DFT results

| compound | space group | theory | ΔE_f [eV/atom] |
|---|---|---|---|
| Ir4BeB3 | I4/mcm | PBEsol | -0.22 |